{"formula": "ZrMoS4 (zirconium molybdenum sulfide)", "sg": "Pmmn, #59", "case": "+3.6% [100] uniaxial strain", "xc": "r²SCAN+D3(BJ)", "maximum first-shell Mo–neighbour separation r_max [Å]": 2.444, "average Poisson strain [%]": -1.103}
{"formula": "Zn3MoN4 (zinc molybdenum nitride)", "sg": "Pmn2_1, #31", "case": "-1% equibiaxial strain in (001)", "xc": "r2SCAN", "maximum first-shell Mo–neighbour separation r_max [Å]": 1.870, "εzz (z normal to the (001) plane) [%]": 0.776}
{"formula": "zirconium(IV) molybdate", "sg": "Pmn2_1, #31", "xc": "r2SCAN", "maximum first-shell Mo–neighbour separation r_max [Å]": 1.812}
{"formula": "MoSTe", "sg": "Cm, #8", "case": "-1.5% [010] uniaxial strain", "xc": "r²SCAN+D3(BJ)", "maximum first-shell Mo–neighbour separation r_max [Å]": 2.731, "average Poisson strain [%]": 0.318}